Calculated properties

Calculations on a shorted capacitor of polar (Pca21) ZrO2 (111) between Ru(0001) electrodes (6 cation planes thick, hcp Ru strained to fit the film, abrupt single-domain model, polarization counted from cubic fluorite, with 1/2 O removed and 1/2 N added for each outermost cation at its top interface, polarized away from the top interface) with TASK on r²SCAN+rVV10 geometries (remark: not checked against measurements) yield an electron barrier shift ΔΦ_e at the upper interface (nonstoichiometric minus stoichiometric) of -0.12 eV.
With LDA on r²SCAN+rVV10 geometries, we obtain for an MFM capacitor at V = 0 (film: Pca21 Hf0.5Zr0.5O2 (001), both electrodes: Mo (110)) (8 cation planes thick, ordered alloy, bcc Mo strained to fit the film, single domain, polarization counted from cubic fluorite, with Ge in place of all the outermost cations at its top interface, polarized toward the top interface) (remark: not checked against measurements; an interface reacted) an electron barrier shift ΔΦ_e at the upper interface (nonstoichiometric minus stoichiometric) of -0.33 eV.
With TASK on r²SCAN+rVV10 geometries, we obtain for a shorted capacitor of wurtzite AlN (0001) between Ru(0001) electrodes (8 cation planes thick, hcp Ru strained to fit the film, abrupt single-domain model, with 1/3 N added for each outermost cation at its top interface, polarized away from the top interface) (remark: not checked against measurements; sensitive to the k-mesh in the reference capacitor) an electron barrier shift ΔΦ_e at the upper interface (nonstoichiometric minus stoichiometric) of -0.59 eV.
Calculations on a short-circuited IrO2(100)/Hf0.5Zr0.5O2(001)/IrO2(100) capacitor with a polar Pca2_1 film and O-terminated electrodes (8 cation planes thick, ordered alloy, rutile IrO2 strained to fit the film, abrupt single-domain model, polarization counted from cubic fluorite, with 1 O removed for each outermost cation at its top interface, polarized toward the top interface) with RPBE on r²SCAN+rVV10 geometries (remark: not checked against measurements; some inner layers became tetragonal or distorted; an electrode reconstructed; the reference film became distorted at an interface) yield an electron barrier shift ΔΦ_e at the upper interface (nonstoichiometric minus stoichiometric) of -0.07 eV.